Task: estimate the DFT (r2SCAN) result for tetragonal LaNaOSe (space group P4/nmm, no. 129).
Answer: lowest optical phonon frequency at Γ (imaginary shown as negative) 54.09 cm-1, one-third of the trace of the high-frequency dielectric tensor 4.870, direction-averaged n(0) 2.207 and linear birefringence (e-ray index minus o-ray index) -0.105

Task: estimate the hybrid DFT (HSE06) result for trigonal ordered Cd0.25Hg0.25Zn0.5Se (space group P3m1, no. 156).
Answer: V/N 26.1 A^3/atom

Task: estimate the PBEsol+DMFT result for monoclinic TaWMo2 (space group C2/m, no. 12).
Answer: maximum PM-phase persistent d-shell moment 0.039 μ_B, maximum instantaneous local moment of a d shell 1.735 μ_B and mass enhancement m*/m 1.051

Task: estimate the hybrid DFT (HSE06) result for hexagonal Ca2AgCuP2 (space group P-6m2, no. 187).
Answer: elastic tensor component C33 90.36 GPa, elastic tensor component C44 36.51 GPa, polycrystalline Poisson's ratio ν (Hill average) 0.242, longitudinal acoustic velocity (polycrystalline average) 5.404 km/s, shear sound speed (polycrystalline) 3.154 km/s and Debye temperature (elastic) 384.4 K

Q: What does DFT (r2SCAN) give for monoclinic NaTlSe2S (space group Cm, no. 8)?
A: The highest Γ-point phonon frequency of the simulation cell is 341.5 cm-1 and the ΔH_mix relative to NaTlS3 (Cm) and NaTlSe3 (Cm) is 26.35 meV atom⁻¹.

Q: What does DFT (r2SCAN) give for rhombohedral ordered In0.6Al0.4P0.6As0.4 (space group R3m, no. 160) (at 3 GPa)?
A: The lowest optical phonon frequency at Γ (imaginary shown as negative) is 36.54 cm-1.

Q: What does DFT (LDA) give for rhombohedral Sn2AsS (space group R-3m, no. 166) (remark: doubtful)?
A: The mean carrier speed at the Fermi energy is 6.905 10⁵ m/s.

Task: estimate the optB86b-vdW result for Rb2Sb2STe2Se (space group P1) (remark: doubtful: it includes the strain energy of another functional's geometry).
Answer: formation enthalpy -0.61 eV/atom

Task: estimate the WC result for Ca2Cl3F (space group Pmn21).
Answer: conduction-band effective mass 0.95 m0

Task: estimate the hybrid DFT (HSE06) result for GaAlN2 (space group R3m) (-1% uniaxial strain along [11-20]).
Answer: calculated direct gap Eg,dir 4.001 eV

Q: What does r²SCAN+rVV10 give for Mn2Ru4Al3In3 (space group I4/mmm)?
A: The V/N is 15.1 A^3/atom.

Q: What does DFT (r2SCAN) give for orthorhombic W2AuPd3 (space group Pmm2, no. 25) (+2.4% strain along [001], no Poisson relaxation)?
A: The average nearest-neighbor distance is 2.755 angstrom, the shortest Pd nearest-neighbour distance is 2.739 angstrom and the maximum first-shell bond length around palladium is 2.960 angstrom.

Task: estimate the MACE-MPA-0 (machine-learned potential) result for rhombohedral AgYSSe (space group R3m, no. 160) (fixed NaYSSe cell) (remark: without LO-TO splitting).
Answer: highest-frequency Γ mode without LO–TO splitting 218 cm-1

Task: estimate the DFT (r2SCAN) result for trigonal RbNaCdF6 (space group P312, no. 149) (+3% shear, axes [11-20] and [0001]).
Answer: DOS within ~0.2 eV of EF 1.218 states/eV per atom, strain energy 0.595 meV atom⁻¹ and stress in shear 0.329 GPa

Task: estimate the HISS result for Rb4Au2HCl (space group P2/m).
Answer: V/N 38.1 A^3/atom

Q: What does DFT (r2SCAN) give for SrMgCu2Si2 (space group P-3m1)?
A: The V/N is 18.2 A^3/atom.